r2SCAN gives the (102) surface of NiPd2Zn in P4/mmm a surface energy γ of 1.55 J m-2.

r2SCAN gives the (110) facet of Ti2W8Mn5 in P4_2/mnm a surface energy γ of 2.74 J m-2.

PBEsol gives the (331) facet of La2CuIn in Fm-3m a surface energy γ of 0.83 J m-2.

r2SCAN predicts that the (100) facet of MnHfF6 in Fm-3m has a surface energy γ of 0.35 J m-2.

r2SCAN predicts that the (110) facet of Zr3VPd4Pb4 in P-43m has a surface energy γ of 1.37 J m-2.

r2SCAN predicts that the (001) facet of CsBiMn4Te3 in Amm2 (remark: may be polar) has a surface energy γ of 0.33 J m-2.

r²SCAN+rVV10 predicts that the (211) surface of PBrCl4 in P4/nmm has a surface energy γ of 0.18 J m-2.

r²SCAN+rVV10 predicts that the (10-3) facet of LiInI4 in P2_1/c (remark: perhaps lowered by a distortion) has a surface energy γ of 0.15 J m-2.

r2SCAN gives the (101) surface of Ti3V2N5 in P2/c a surface energy γ of 1.47 J m-2.

r2SCAN predicts that the (01-1) facet of Rb2Se2O7 in P1 has a surface energy γ of 0.17 J m-2.

r2SCAN gives the (10-11) facet of Co3Ni4Pd in R-3m a surface energy γ of 1.95 J m-2.

r2SCAN gives the (150) facet of LiLa4AlTiO10 in Cmc2_1 a surface energy γ of 1.11 J m-2.

r2SCAN gives the (100) facet of CoBe2Si in Fm-3m (no spin) (remark: perhaps lowered by a distortion) a surface energy γ of 0.90 J m-2.

r²SCAN+rVV10 predicts that the (103) facet of HgGa2SnAs4 in I-4 has a surface energy γ of 0.75 J m-2.

r2SCAN predicts that the (01-11) surface of Nb7S8 in P3m1 has a surface energy γ of 1.00 J m-2.

r²SCAN+rVV10 predicts that the (20-21) surface of NiAs-type CrSe in P63/mmc has a surface energy γ of 0.78 J m-2.